Formula; Method; Remark; ΔE_form with HF, BH3 and H2 gases as the energy reference [eV]
BF2/Rh(100); rev-vdW-DF2; this method missed its lab check; -3.68